Calculated properties

Compound  Symmetry  Case  Theory  Remark  Result
zinc blende GaP  #216  point defect P_{Ga}, charge +1, spin 1/2, about C3v symmetry, nucleus: P with 3 Ga at 2.34 to 2.35 Å and 1 P at 2.57 Å, with the most spin  r²SCAN on HSE06 geometries  the isotropic part lacks core polarization  ³¹P isotropic hyperfine interaction a_iso 686 MHz; b(³¹P) (A∥ = a + 2b) 125 MHz
SiC  #216  in tension along [210], other stresses relaxed  RPBE  -  σ_true at 15% tensile strain 45.3 GPa; σ_true at 17.5% tensile strain 49.2 GPa; σ_true at 20% tensile strain 52.0 GPa; σ_true at 22.5% tensile strain 53.6 GPa; σ_true at 25% tensile strain 54.4 GPa; σ_true at 27.5% tensile strain 54.7 GPa
saturated GaAs(110) with one Ga–OH bond per topmost Ga and one As–H bond per topmost As  -  band of the Si-O stretch of O bonded to Ga and Si (mixed with the Ga-O stretch of O bonded to Ga and Si; one mode per cell) at the reacting site after the step O-H* + SiMe3(NMe2) → O-SiMe3* + HNMe2, 1.4 nm² cell  r²SCAN+rVV10  not checked against measurements; the product may have lower forms  out-of-plane IR intensity per cell 210 km/mol
the first transition state in the aqueous cleavage of the Ga-As bond of Ga(OH)2(H2O)-AsH2 (a cluster model of GaAs) by HF  -  4 further explicit waters, etchant at 1 mol/L, a path on which the metal first binds the new group; at this point: Ga-F forms  B3LYP-D4/C-PCM  -  distance between the central Ga and the leaving As 2.423 Å; magnitude of the imaginary vibrational frequency 124 cm⁻¹; bond-forming Ga–F distance 2.367 Å; attack angle relative to the bond to the leaving group 85 degrees
gaseous CoCp(CO)(py)  -  name: carbonyl(cyclopentadienyl)(pyridine)cobalt  ωB97M-V//ωB97X-D3(BJ)  a ground state's spin is unsure  cobalt 3d content of the orbital vacated by vertical electron removal 47 %; carbon 2p content of the orbital vacated by vertical electron removal 38 %; carbon 2s content of the orbital vacated by vertical electron removal 4 %; nitrogen 2p content of the orbital vacated by vertical electron removal 4 %; root-mean-square orbital radius r_rms of the electron removed by vertical ionization 1.8 Å
reaction Mo(CH2CHCH2)Cp(CO)2* → Mo(CH2CHCH)Cp(CO)2* + H* on Mo(110) precovered with 4.6 O per nm²  -  1.75 nm² cell  optB88-vdW//rev-vdW-DF2  the same calculation in rev-vdW-DF2 missed its lab check on clean surfaces' barriers  ETS − EIS, with the adsorbed reactant as initial state 0.53 eV; change in apparent activation energy relative to the clean surface, both measured from the gas phase 0.17 eV
dissociation of adsorbed N2H4 into NH2NH* and H* on Ru(0001) bearing 1.3 1,5-cyclooctadiene per nm²  -  1.59 nm² cell, cod: 1,5-cyclooctadiene  RPBE//rev-vdW-DF2  -  ETS − EIS, with the adsorbed reactant as initial state 0.88 eV; Ea of the reverse step, with the products adsorbed apart as the reference 1.48 eV
gaseous SbH2(NCO)  -  name: dihydrido(isocyanato)antimony  binary-encounter-Bethe (BEB) theory on G0W0 levels//ωB97X-D3(BJ)  not checked against measurements  total electron-impact ionization cross section Q_ion(10 eV) 0.00547 Å²; total electron-impact ionization cross section Q_ion(12 eV) 0.397 Å²; total electron-impact ionization cross section Q_ion(15 eV) 1.47 Å²; total electron-impact ionization cross section Q_ion(20 eV) 3.64 Å²; total electron-impact ionization cross section Q_ion(30 eV) 6.77 Å²; total electron-impact ionization cross section Q_ion(50 eV) 9.25 Å²